r2SCAN predicts that Mg3RuO6 (R-3) (remark: with most of the surface rearranged) has an elongation ratio of the Wulff shape of 1.15, a flatness of the equilibrium crystal habit of 1, a mean specific surface energy of the Wulff polyhedron of 1.076 J m⁻², a formation energy of a 5-nanometer particle of -2.028 eV per atom and a particle sphericity from the Wulff construction of 0.96.